Computed values

r²SCAN gives near-interfacial O_i defect in an a-Al₂O₃/a-In₃GaZn₂O₈ stack (3.4 Å deep in amorphous In₃GaZn₂O₈ measured from interface 2, 0 state with 1 In, 1 O and 1 Zn neighbours, -2 state with 1 In and 2 Zn neighbours) (remark: one site in one model; the defect moves or rebonds away from this site; not converged with the cell's size; its depth differs with its charge; the same calculation in HSE06 missed its lab check) an effective correlation energy U (charge -1) of -0.87 eV. PBEsol gives single-layer NbOI₂-type NbOClI with Cl up and I down (geometry optimization started from a polar phase) (remark: not checked against measurements) a valence band maximum relative to the vacuum above of -6.038 eV and a conduction band minimum relative to the vacuum above of -5.330 eV. transition-state theory on r2SCAN+rVV10 predicts that the reaction Zn-O-H* + AlMe3 → Zn-O-AlMe2* + CH4 (next cycle's ligand exchange; following O-H* + ZnMe2 → O-ZnMe* + CH4 and then O-ZnMe* + H2O → O-Zn(OH)* + CH4; the grafted Zn is bonded to one O and one OH of the surface) on α-cristobalite SiO₂(101) with a single-silanol surface concentration of 4.9 × 10¹⁴ cm⁻² (1.63 nm² surface cell) (remark: this method missed its lab check on barriers) has a log10 of the rate constant of crossing the barrier in s⁻¹ (from the adsorbed state, 100 °C) of -0.4, a log10 of the rate constant of crossing the barrier in s⁻¹ (from the adsorbed state, 200 °C) of 2.6, a log10 of the rate constant of crossing the barrier in s⁻¹ (from the adsorbed state, 300 °C) of 4.6 and a log10 of the rate constant of crossing the barrier in s⁻¹ (from the adsorbed state, 400 °C) of 6.0. r2SCAN molecular dynamics predicts that the recoil ejection of HfF5 from the surface of reconstructed clean monoclinic HfO₂(001) after O → 2 F replacement at a density of 8.5 per nm² (one trajectory at a recoil energy of 9.425 eV, collective outward-normal kick to HfF₅ including bridging ligands, 1 Hf-O, 1 Hf-F and 5 F-Hf surface bonds, Hf 1.57 Å below the highest atom, 1.06 nm² cell, 0 K, departing species defined as the kicked atoms and any ligands hanging on them, excluding any that split off) (remark: may be off, as the trajectory didn't conserve energy well) has a force pulling the departing fragment back (at 328.64 fs) of 0.10 eV/Å and a force pulling the departing fragment back (at 367.64 fs) of 0.05 eV/Å. LDA on r2SCAN+rVV10 geometries predicts that a freestanding (1̄11)-oriented monoclinic ZrO₂ (P21/c) thin film with a thickness of 6 cation layers (with 2 H2O taken up on each face, doped with 2 N for O and 1 O vacancy per 44 Å² cell, dopants in the middle layers) (remark: not checked against measurements) has a solution energy (taking up NH3 and giving off H2O) of 3.128 eV per N. LAK with a full core hole on r2SCAN geometries gives an O atom (neighbours Zn at 1.94 Å (which has 4 O), In at 2.10 Å (6 O), In at 2.13 Å (6 O), In at 2.32 Å (6 O)) in a-InGaZnO (In:Ga:Zn = 2:1:3) (melt-quench model no. 1, without defects, 1 eV smearing, energy calibration from the experimental ZnO peak position) (remark: such values missed their lab check; a learned potential made the glass) an onset of the O K-edge absorption (where the cross-section reaches 0.25 Mb) of 531.98 eV, a centroid of the O K-edge absorption (over 528 to 548 eV) of 538.47 eV, a peak energy of the O K-edge absorption (1st of 3 peaks) of 533.5 eV, a peak energy of the O K-edge absorption (2nd of 3 peaks) of 539.2 eV and a peak energy of the O K-edge absorption (3rd of 3 peaks) of 544.8 eV. r2SCAN ΔSCF gives an In atom (neighbours O at 2.09, 2.13, 2.13, 2.17 and 2.24 Å; nearest metal Zn at 2.89 Å) in indium zinc oxide (amorphous, 1 In per 1 Zn) (pristine structure from quench run 7) (remark: not checked against measurements; a learned potential made the glass) a core-level In 3d binding-energy shift (relative to its element's mean in the defect-free film) of -0.26 eV. r2SCAN+rVV10//rev-vdW-DF2 predicts that the reaction Ru(EtCp)2* → Ru(EtCp)* + (EtCp)* on Ru(10-15) precovered with 5.9 NH per nm² (1.69 nm² cell) (remark: the same calculation in rev-vdW-DF2 missed its lab check on clean surfaces' barriers; the layer rearranges into a higher form than its reference, and a lower one may exist; an adsorbate's ring lies on the surface, and has nearly left its metal; an adsorbed state may be short-lived; the barrier may be too high, as the path starts above the reactants' lowest state; the search may have missed a lower arrangement of the layer) has an activation barrier from the adsorbed reactant of 0.59 eV. rev-vdW-DF2 gives atomic H adsorbed on Ru/Si-terminated CsCl-type RuSi(110) precovered with 10.3 Si per nm² (0.97 nm² surface supercell) (remark: this method missed its lab check on clean surfaces) a formation energy (against H2(g)) of -0.34 eV and a change in adsorption energy from the clean surface (positive if weaker) of -0.12 eV. rev-vdW-DF2//r2SCAN+rVV10 predicts that the reaction H(g) + CH3* → CH2* + H2(g) (abstraction by a radical) at a surface Si atom on otherwise H-saturated 3C-SiC(001)-2×1 slab (neighbouring Si capped by H, 1.52 nm² simulation cell) (remark: not checked against measurements) has a reaction energy (from the separated reactants to the separated products) of -0.45 eV, a reaction energy (from the separated reactants to the adsorbed products, before desorption) of -0.49 eV and a desorption energy of the gaseous product of 0.05 eV. r²SCAN predicts that an In atom (with a share of the trapped electrons; neighbours O at 2.11, 2.14, 2.29, 2.37 and 2.38 Å; nearest metal In at 2.89 Å; 1.94 Å from the defect) at an O vacancy (charge 0; the missing O was bonded to 3 In; nearest metals In at 1.6 Å, In at 1.9 Å, In at 2.3 Å, In at 3.3 Å and In at 3.5 Å) in indium gallium oxide (amorphous, 2 In per 1 Ga) (remark: a learned potential made the glass) has a gain of s electrons in the atom's sphere (relative to the same atom without the defect) of 0.06. HISS gives the point defect Au_Ga in monoclinic Ga₂O₃ (Ga site type: 6 × O at mean 2.00 Å, spin polarization 1 μB at q = -1 and 0 μB at q = -2) (remark: it has rearranged away from the named sites) a mass-weighted displacement ΔQ between the charge states (-1/-2) of 14.36 amu^½ Å and a largest displacement of an atom between the charge states (-1/-2) of 0.98 Å. rev-vdW-DF2 gives Mg_3 on single-layer MoSe₂ (adsorption only, no surface reaction) (remark: the same calculation in r2SCAN+rVV10 missed its lab check) an energy of the heaped or upright form less the flat-lying form of 0.44 eV. harmonic transition-state theory on RPBE//rev-vdW-DF2 predicts that decomposition of SiH₃N(CH₃)₂* to N(CH₃)₂* + SiH₃* on t-MoSi₂(112) with Si termination and a precoverage of 8.1 Cl/nm² (1.24 nm² surface supercell) (remark: the layer has a lower arrangement that the search missed; the surface itself rearranges; the layer rearranges into a higher form than its reference, and a lower one may exist; may include a further rebuilding of the surface; may be too fast, as any rise to the separated fragments isn't counted) has a log10 of the reaction probability per collision from the gas (300 °C, if the layer doesn't block it) of -48.9. LAK on r2SCAN geometries predicts that an O atom (bonded to 3 Ga; 3.36 Å from the defect) at interstitial H (charge -1; as H on metal; nearest metals Ga at 1.6 Å, Ga at 2.5 Å, Ga at 2.9 Å, Ga at 3.0 Å and Ga at 3.2 Å) in gallium zinc oxide (amorphous, 2 Ga per 1 Zn) (remark: such values missed their lab check; a learned potential made the glass; usually not the lowest form at this charge) has a quadrupole coupling C_Q of ¹⁷O of 5.73 MHz. rev-vdW-DF2//r2SCAN+rVV10 predicts that the reaction Sb2(g) → Sb2* (adsorption of a growth species) on clean GaSb (110) (surface cell area 1.58 nm²) (remark: not checked against measurements) has an adsorption energy (negative if bound) of -1.82 eV.